Simulation summary

zinc-blende ZnS, S-site vacancy (V_S), net magnetization 1 μB (q = -1), 0 μB (q = -2) by DD-r2SCAN + one-dimensional multiphonon theory with HSE06 coupling (remark: other routes probably dominate; such values missed their lab check badly, and real capture can be far faster) → direct multiphonon capture cross-section at 300 K (electron capture at charge -1) 1.8e-19 cm²
the reaction SiH3N(C(CH3)(NCH(CH3)2))(CH(CH3)2)* → iPr-amd* + SiH3* on Ni/Si-terminated NiSi(010) (axes b < a < c), iPr-amd: N,N'-diisopropylacetamidinate by harmonic transition-state theory on rev-vdW-DF2 (remark: this method missed its lab check on barriers; a pose with a barely broken bond is lower; the surface itself rearranges; the barrier may be too low, as DFT didn't follow the whole path) → log10 of the backward rate constant in s⁻¹ (300 °C, per site at unit coverages) -0.2
amorphous indium gallium zinc oxide with an atomic ratio of In:Ga:Zn = 5:1:3, Ga atom (bonded to 5 O; to 4 O without the defect; 3.44 Å from the defect) at an O vacancy (charge +2; the missing O was bonded to 2 In and 2 Zn; nearest metals Zn at 1.8 Å, Zn at 2.0 Å, In at 2.4 Å, In at 2.4 Å and Ga at 3.1 Å) by r2SCAN meta-GGA (remark: such values missed their lab check; a learned potential made the glass; includes a lasting rearrangement of the glass) → quadrupole coupling C_Q of ⁷¹Ga 12.9 MHz, field-gradient asymmetry η 0.21
otherwise H-covered Si(001)-2×1, reaction Si4H10(g) → Si2H5* + Si2H5* (dissociative adsorption) at neighbouring atoms of two dimers in one row (bare Si and bare Si), 2.36 nm² cell by rev-vdW-DF2//r2SCAN+rVV10 (remark: r2SCAN+rVV10 missed its lab check on barriers; a barrierless path may exist) → activation barrier (from the adsorbed state) 0.32 eV, transition-state energy (relative to the separated reactants) -0.57 eV, reverse barrier 2.21 eV, overall barrier (largest rise from any state to a later one) 0.32 eV
substitutional zirconium at the Hf site in the 180° polarization domain wall lying on (010) in Pca2_1 Hf0.5Zr0.5O2, tetragonal pattern kept, polar layers in register, cation planes ordered alternately along c, -1% biaxial strain transverse to the polar axis, charge 0, defect at (0, 0, 0) (non-polar parent cell), 1 defect per 53 Å² of wall by r2SCAN+rVV10 → shortest bond of Zr (at its best place at the wall) 2.03 Å, Bader charge of Zr (at its best place at the wall) 2.69 e, shortest bond of Zr (in its preferred domain) 2.03 Å, Bader charge of Zr (in its preferred domain) 2.69 e
one hafnium atom incorporated on the aluminum sublattice of RuAl at 2.1 Å below the Al/Ru-terminated (110) face by BEEF-vdW on rescaled rev-vdW-DF2 geometries (remark: the same calculation in rev-vdW-DF2 missed its lab check on pure metals) → substitution energy (Hf taken from solid Hf, Al returned to solid Al) -0.42 eV, segregation energy (from the like site 4.2 Å deep, negative if this site is favored) -0.09 eV
InGaZnO4 (space group R3m) with 4% Ti substitution on the In sublattice (4.9×10²⁰ cm⁻³), periodically doped crystal, Ga and Zn segregated by layer, neutral dopants, cell held at the pristine r2SCAN size and shape, no spin-orbit interaction by TASK on r2SCAN geometries (remark: not checked against measurements; dopant states pin the Fermi level, so the carrier count is an estimate) → mean energy of the lowest Ti d level in the conduction band (above the valence band edge) 3.35 eV, bottom of the lowest Ti d level in the conduction band (above the valence band edge) 3.29 eV, top of the lowest Ti d level in the conduction band (above the valence band edge) 3.35 eV, filling of the lowest Ti d level in the conduction band 10 %, share on Ti of the lowest Ti d level in the conduction band 80 %
the reaction Ir(acac)(CO)2* → Ir(acac)(CO)* + CO* on Ir(111) precovered with 23.0 B per nm², 1.61 nm² cell, acac: acetylacetonate by harmonic transition-state theory on RPBE//rev-vdW-DF2 (remark: the layer has a lower arrangement that the search missed; the barrier may be far too high, as the path may not begin at the reactant's lowest pose; the surface itself rearranges; the search may have missed a lower arrangement of the layer; may be too fast, as any rise to the separated fragments isn't counted) → log10 of the forward rate constant in s⁻¹ (200 °C) 11.5, log10 of the forward rate constant in s⁻¹ (300 °C) 12.0, log10 of the forward rate constant in s⁻¹ (400 °C) 12.4, log10 of the reaction probability per collision from the gas (300 °C) -3.6
SiH3/WSi2(112) adsorption system (tetragonal phase, Si-terminated, 14.5 Si/nm² preadsorbed), slab cell with a surface area of 1.24 nm² by rev-vdW-DF2 (remark: the surface itself rearranges; the search may have missed a lower arrangement of the layer) → shortest bond from adsorbate Si to surface Si 2.35 Å, longest Si-H bond length within the adsorbate 1.50 Å
monoclinic zirconia (space group P21/c, No. 14), complex of Mg on the Zr site and Si on the Zr site (Mg_Zr–Si_Zr), charge -1, spin 1/2, about C1 symmetry, nucleus: Zr with 7 O at 2.04 to 2.30 Å, 2.15 Å from the atom with the most spin by PBEsol on HSE06 geometries (remark: this charge is never the stable one) → quadrupole coupling eQVzz/h of ⁹¹Zr -17.0 MHz, net spin on the atom (in its Voronoi cell) -0.009 electrons
BeCu (space group Pm-3m, No. 221), [111] tensile deformation with full transverse and shear relaxation by r2SCAN meta-GGA → distance between the Cu-Be neighbours that the load stretches most (at 0% tensile strain) 2.314 Å, distance between the Cu-Be neighbours that the load stretches most (at 1% tensile strain) 2.337 Å, distance between the Cu-Be neighbours that the load stretches most (at 2.5% tensile strain) 2.372 Å, distance between the Cu-Be neighbours that the load stretches most (at 5% tensile strain) 2.430 Å, distance between the Cu-Be neighbours that the load stretches most (at 7.5% tensile strain) 2.487 Å, distance between the Cu-Be neighbours that the load stretches most (at 10% tensile strain) 2.545 Å
reaction HfCpCl2* → HfCpCl* + Cl* on Si-terminated HfSi(210) (axes b < c < a) by rev-vdW-DF2 (remark: this method puts whole depositions too far uphill) → reaction energy (each species adsorbed separately) 0.42 eV
O vacancy near the interface of the (001) face of monoclinic ZrO2 on amorphous SiO2, site in the amorphous SiO2 film, 0.6 Å off interface 2, bonds to 1 silicon and 1 zirconium by r2SCAN meta-GGA (remark: one site in one model; not converged with the cell's size; the same calculation in HSE06 missed its lab check) → effective correlation energy U (charge +1) -0.90 eV
zinc-blende CdTe (space group F-43m), Cl on Te's site next to a vacancy of Cd, charge -1, atom: Cd with 1 Cl at 2.74 Å and 3 Te at 2.82 Å, 2.7 Å from the defect by HSE06 ΔSCF on r2SCAN geometries (remark: such values missed their lab check, which had only other elements) → core-level Cd 3d binding-energy shift (relative to the perfect crystal) 0.09 eV
a-In-Ga-O (cation ratio In:Ga = 1:2), O atom (neighbours Ga at 1.87 Å (which has 4 O), In at 2.06 Å (7 O), In at 2.18 Å (6 O); 3.84 Å from the defect) at an O vacancy (charge 0; the missing O was bonded to 1 In and 2 Ga; nearest metals Ga at 1.5 Å, In at 1.5 Å, Ga at 2.5 Å, Ga at 3.3 Å and In at 3.4 Å), convolved with a 1 eV broadening function, energies calibrated on the observed peak of ZnO by r2SCAN with a full core hole (remark: not checked against measurements; a learned potential made the glass) → peak cross-section of the O K-edge absorption (1st of 2 peaks) 1.18 Mb, peak cross-section of the O K-edge absorption (2nd of 2 peaks) 0.87 Mb
a-In-Zn-O (cation ratio In:Zn = 2:1), Zn atom (bonded to 4 O at 1.91 to 2.22 Å), no defects, quench #3 by HSE06 on r2SCAN geometries (remark: such values missed their lab check; a learned potential made the glass) → quadrupole coupling C_Q of ⁶⁷Zn 31.7 MHz
gaseous HfCl2Br, name: bromodichlorohafnium by binary-encounter-Bethe (BEB) theory on G0W0 levels//ωB97X-D3(BJ) (remark: not checked against measurements) → total electron-impact ionization cross section at 8 eV 0.00264 Å², total electron-impact ionization cross section at 10 eV 0.261 Å², total electron-impact ionization cross section at 12 eV 0.626 Å², total electron-impact ionization cross section at 15 eV 3.00 Å², total electron-impact ionization cross section at 20 eV 7.00 Å², total electron-impact ionization cross section at 30 eV 11.7 Å²
uncoated W2N(001) in the tetragonal β-Mo2N structure type, ordered monolayer of the thiol C6H6S (R-SH → RS* + ½ H2, R = phenyl), packing density 3.64 molecules/nm², 2 per supercell by optB88-vdW on rev-vdW-DF2 geometries (remark: not checked against measurements; the uncoated surface has a lower, rebuilt form; a ring has leant over, and binds through its carbons) → reaction energy per molecule (from the uncoated surface and the gas, negative if favourable) -2.67 eV
a-Ga-Zn-O (cation ratio Ga:Zn = 2:1), O atom (neighbours Ga at 1.84 Å (which has 4 O), Ga at 1.85 Å (4 O), Ga at 2.00 Å (5 O)), defect-free, melt-quenched sample 8, broadened by 1 eV, energy scale aligned to the experimental peak of ZnO by r2SCAN with a full core hole (remark: such values missed their lab check; a learned potential made the glass) → onset of the O K-edge absorption (where the cross-section reaches 0.25 Mb) 532.91 eV, centroid of the O K-edge absorption (over 528 to 548 eV) 538.89 eV, peak energy of the O K-edge absorption (1st of 3 peaks) 534.8 eV, peak energy of the O K-edge absorption (2nd of 3 peaks) 538.6 eV, peak energy of the O K-edge absorption (3rd of 3 peaks) 547.2 eV
Al3Ir (space group P63/mmc), free-standing 0.98 nm diameter [0001] nanowire, 38 atoms per repeat, as Al28Ir10, 300 K, current along the wire by PBEsol on rescaled r2SCAN geometries (remark: not checked against measurements; partly reconstructed from the ideal cut; run without spin, though it may be magnetic) → ballistic conductance (Fermi level shifted by -0.2 eV) 4.23 G₀, ballistic conductance (Fermi level shifted by -0.1 eV) 4.50 G₀, ballistic conductance (Fermi level shifted by +0.1 eV) 4.56 G₀, ballistic conductance (Fermi level shifted by +0.2 eV) 4.86 G₀
cuprite cuprous oxide, Ni diffusing interstitially, path: the lowest for long-range travel, charge +1 by HSE06 hybrid DFT (remark: not checked against measurements) → migration barrier 0.48 eV
Au at the Cu(111)‖3C-SiC(111) coincidence interface, SiC being Si-terminated, interfacial solute density of one atom per 0.72 nm², 13:9 surface cells in coincidence at 13.9°, SiC side strained by -1.4% and -1.4% by RPBE (remark: the same calculation in r2SCAN missed its lab check; an idealized interface, with no sites tried inside the SiC; the conductor would break within itself first; includes a transfer of charge that parted faces wouldn't have) → Rice-Wang change in the work of separation per solute atom (negative if embrittling) (solute on the SiC fracture surface) -0.41 eV
AlN, layered hexagonal, buckling suppressed by constraint, cation-site dopants Mg (16.7%) and Zr (16.7%), in-plane cell vectors of the wurtzite phase's (0001) plane scaled by -3% biaxial strain, one special quasi-random Al32Mg8Zr8N48 cell by DFT-LDA (remark: not checked against measurements) → lattice constant a 3.129 Å, lattice constant c 4.629 Å
amorphous In-Zn oxide (In:Zn = 1:5), Zn atom (bonded to 5 O; to 4 O without the defect; 2.28 Å from the defect) at interstitial H (charge -1; as a hydroxyl; nearest metals Zn at 2.3 Å, Zn at 2.5 Å, Zn at 2.5 Å, Zn at 2.5 Å and In at 2.8 Å) by r2SCAN meta-GGA (remark: not checked against measurements; a learned potential made the glass; it may ionize in a larger cell; metals trap two of the electrons, and in HSE06 such forms are almost never as stable as charge +1; includes a lasting rearrangement of the glass; without the cell's charged background, about 0.2 eV higher per unit of positive charge; with the core hole its sign may differ) → initial-state Zn 1s binding-energy shift (relative to its element's mean in the defect-free film) -0.15 eV, initial-state Zn 1s binding-energy shift (relative to the same atom without the defect) -0.23 eV
gallium antimonide (space group F-43m, No. 216), PKA on the Ga sublattice, 7.57 eV PKA bonded to 4 Sb, 144-atom supercell, 0 K, recoil along [0.27 -0.77 1], 48° from the direction to a bonded neighbor, impact parameter 1.1 Å relative to the Ga atom 4.2 Å ahead, single trajectory by r2SCAN molecular dynamics → potential energy over the perfect crystal's (at 59.82 fs) 3.35 eV, potential energy over the perfect crystal's (at 88.35 fs) 4.67 eV, potential energy over the perfect crystal's (at 135.44 fs) 5.74 eV, potential energy over the perfect crystal's (at 195.44 fs) 6.31 eV, potential energy over the perfect crystal's (at 292.94 fs) 6.00 eV, potential energy over the perfect crystal's (at 435.44 fs) 5.24 eV
AlN(0001), with OH on three in four of the top Al atoms and H2O on the rest, surface O atom (bonded to 2 H and Al; donating 2 H bonds to O; level with the adsorbate-free surface's top heavy atom; one of 2 alike) beside reacted SiH2Cl2 (split into ClH2Si (on O) and Cl (with no bond to the surface)), coverage 1.00 per nm² by PBEsol ΔSCF on r2SCAN+rVV10 geometries (remark: its lab check passed, but had no case like this; the slab has an unscreened polarization field; the surface is metastable, as it has a lower form; the slab's own field lowers the top's lines by roughly 0.55 eV against the substrate's; other products may be lower) → core-level O 1s binding energy (from the vacuum level of the adsorbate-free surface, calibrated to one measured line) 537.96 eV
rearranged amorphous Si3N4 with NH2 and NH groups, one impact of a neutral 25 eV He atom, incidence along the normal, b = 0.60 Å to H at height 0.7 Å above the top and b = 0.66 Å to N at the top, aimed 0.1 Å from the highest Si atom, slab at 0 K, depths referenced to the host's highest atom, positive below, negative above by r2SCAN molecular dynamics (remark: one trajectory, not a mean; a learned potential made the glass) → kinetic energy of the projectile (at 0.4 fs) 25.00 eV, kinetic energy of the projectile (at 2.2 fs) 24.97 eV, kinetic energy of the projectile (at 4.1 fs) 24.68 eV, kinetic energy of the projectile (at 6 fs) 22.10 eV, kinetic energy of the projectile (at 8.2 fs) 12.33 eV, kinetic energy of the projectile (at 8.8 fs) 10.85 eV
2×1-reconstructed (001) face of Si0.75Ge0.25 otherwise covered with hydrogen, band of the Si-Si stretch of SiH3 bonded to Si (mixed with the motion of the slab's own bonds; 2 modes per cell) at the reacting site after the step Si2H6(g) → SiH3* + SiH3* (at the two atoms of one dimer (bare Si and bare Si)), 2.4 nm² per periodic cell by r2SCAN+rVV10 (remark: not checked against measurements; the product may have lower forms) → infrared intensity (per cell, field normal to the surface) 0.0 km/mol
rhenium (space group P63/mmc, No. 194), Ir substituting for Re at the I2 intrinsic stacking fault on (0001) by RPBE on r2SCAN geometries (remark: not checked against measurements) → segregation energy (on the site nearest the fault plane, negative if bound) 0.266 eV, segregation energy (on the lowest site near the fault, negative if bound) -0.001 eV
the aqueous conversion of [Y(C3H3O4)(H2O)7]²⁺ (square antiprismatic, singlet, ligand bound by 1 carboxyl O, protonated at carboxyl O) to [Y(C3H3O4)(H2O)6]²⁺ (capped octahedral, singlet, ligand bound by 1 carboxyl O, protonated at carboxyl O), balanced by liquid water; ligand, in any protonation state: malonate by r2SCAN-D4/SMD//B3LYP-D4 with no outer waters (remark: not checked against measurements) → standard Gibbs energy change at 25 °C 12.7 kJ/mol
Ag substituting for Co at the coincidence interface of Si-terminated CoSi2(111) with Ta-terminated WC-type TaN(0001), one solute atom per 0.86 nm², matched at 7:12 surface cells, rotated by 10.9°, TaN strained by -2.2% and -2.2% by GGA-PBEsol (remark: the same calculation in r2SCAN missed its lab check; an idealized interface, with no sites tried inside the TaN; the conductor would break within itself first) → Rice-Wang change in the work of separation per solute atom (negative if embrittling) (solute on the TaN fracture surface) -0.64 eV
HfZrO4 (space group Pc), Si on Hf's site next to interstitial O, polar orthorhombic phase, Hf and Zr in alternate (001) planes, charge -1, spin 1/2, about C1 symmetry, nucleus: O with 1 Si at 1.75 Å, 1 O at 1.98 Å and 2 Zr at 2.14 to 2.29 Å, part of the defect and with the most spin by DD-PBE0 on HSE06 geometries (remark: this charge is never the stable one; the sign means little, as η is near 1) → quadrupole coupling eQVzz/h of ¹⁷O -5.56 MHz